Formula & Space group & Method & Result \\
\hline
BaGeMgSe$_{4}$ & P2$_{1}$/m & HSE06 & theoretical E$_{gap}$ 2.06 eV \\
ZnGa5Al2 & P-1 & r2SCAN & ΔE$_{f}$ 0.12 eV per atom \\
CClLaN$_{2}$ & P2$_{1}$/m & r²SCAN + spin-orbit coupling & valence-band spin splitting Δ$_{v}$ 0.00 meV; valence-band linear Rashba/Dresselhaus spin-splitting coefficient 0.00 eV Å; energy separation of the spin-split conduction bands 0.00 meV; spin-splitting coefficient α for conduction electrons 0.00 eV Å \\
TiRh2Sn2 & Pmmn & r2SCAN & ρ$_{calc}$ 8.87 g/cm³ \\
N$_{2}$NiSr$_{2}$ & I4/mmm & r2SCAN & electron eff. mass (ab plane) 6.3 m₀; electron mass parallel to the c-axis 3.8 m₀ \\
AgO$_{2}$Pd & Pmmm & r2SCAN & 11 component of the elastic stiffness tensor in Voigt notation 236 GPa; 12 component of the elastic stiffness tensor in Voigt notation 67.9 GPa; 13 component of the elastic stiffness tensor in Voigt notation 110 GPa; 22 component of the elastic stiffness tensor in Voigt notation 172 GPa; 23 component of the elastic stiffness tensor in Voigt notation 129 GPa; 33 component of the elastic stiffness tensor in Voigt notation 248 GPa \\
AuCl$_{4}$Li & C2/c & r2SCAN & linear pressure coefficient of E$_{g}$ -15.8 meV/GPa; theoretical dE_g/d ln V 0.15 eV; theoretical direct band gap deformation potential ∂E$_{g}$,dir/∂ln V -0.10 eV; bulk modulus of elasticity 9.4 GPa \\
WTeSe & C2/m & r²SCAN+rVV10 & reflectance at 450 nm 37 %; reflectance at 550 nm 34 %; reflectance at 633 nm 34 %; reflectance at 650 nm 34 % \\
BaInIr & C2/m & r2SCAN & 44 component of the elastic stiffness tensor in Voigt notation 21.8 GPa; 55 component of the elastic stiffness tensor in Voigt notation 14.2 GPa; 66 component of the elastic stiffness tensor in Voigt notation 36.5 GPa; 15 component of the elastic stiffness tensor in Voigt notation 6.4 GPa; 25 component of the elastic stiffness tensor in Voigt notation 7.0 GPa; 35 component of the elastic stiffness tensor in Voigt notation -12.3 GPa \\
Sc4Ni2RuGa & R-3m & r2SCAN & μ$_{0M}$ 0.061 T; spin polarisation P(E$_{F}$) -6 % \\
Sr2YbMoO6 & P21/c & HSE06 & theoretical E$_{gap}$ 1.23 eV \\
Sc6CoRu & I4/mmm & r2SCAN & mean imaginary part of the interband dielectric function from 800 to 2500 nm 28 \\
Ba2Au2Zn3 & C2/m & r2SCAN & interband imaginary permittivity ε″ at 3 eV 7.2; interband imaginary permittivity ε″ at 5 eV 4.3 \\
CoTi$_{5}$Zn$_{4}$ & P4/mmm & r2SCAN & interband imaginary permittivity ε″ at 0.5 eV 37; interband imaginary permittivity ε″ at 0.75 eV 35; interband imaginary permittivity ε″ at 1 eV 32; interband imaginary permittivity ε″ at 1.25 eV 28; interband imaginary permittivity ε″ at 1.5 eV 28; interband imaginary permittivity ε″ at 2 eV 19 \\
Cs$_{2}$LaPuSe$_{4}$ & P2/m & r²SCAN+rVV10 & electron effective mass 8.40 m₀ \\
C$_{15}$H$_{20}$O$_{3}$ & P$\bar{1}$ & r²SCAN+rVV10 & energy separation between the two highest valence bands 0.21 eV \\